At the HSE level, the (001) surface of Zn5SeS4 (I-4m2) (ending in half a plane of Zn over S, Zn, S, Zn, S, Zn and Se, from the bulk band edges) shows an electron affinity (EA) of 3.0 eV.
At the r²SCAN level, the (20-1) surface of Y2Mn2B2C (C2/m) (ending in half a plane of C over Y) shows a work function Φ of 3.5 eV.
According to r2SCAN+rVV10, a neutral Bi vacancy (VBi) in Bi₈Se₃ (R3̄m) (6c site (0, 0, 0.36), under Bi-rich conditions) has an E_f (unrelaxed) of 1.06 eV and a total magnetic moment change ΔM of 0.0 Bohr magnetons.
At the HSE level, F on Te's site in Na3NdSc2Te6 (C2/m) (site 8j at 0.25 0.18 0.27) (remark: 4f levels left out) shows an E(+1/0) - E_VBM of 1.49 eV and a donor ionization energy (+1/0) of 0.03 eV.
At the r²SCAN level, L-Mg₂NF (100) (Mg₂NF termination above Mg₂NF, from the bulk band edges) shows a valence band maximum below the vacuum level of 4.3 eV.
According to DD-RSH-CAM, a P-on-Se antisite defect (PSe) in HgGa₄P₄Se (R3m) has an E(+1/−1) - E_VBM of 0.38 eV and an E_CBM - E(+1/−1) of 1.37 eV.
At the r²SCAN level, Cu₆Ge (0001) (R3̄m) (half a plane of Ge termination above Cu) shows a surface energy γ of 1.4 J/m².
According to r2SCAN+rVV10, InTaCl6 (R-3m) has an energy above the convex hull of 33 meV per atom, a cohesive energy of 3.86 eV atom⁻¹, a theoretical density of 3.91 g/cc and a formation enthalpy with spin-orbit coupling of -1.501 eV atom⁻¹.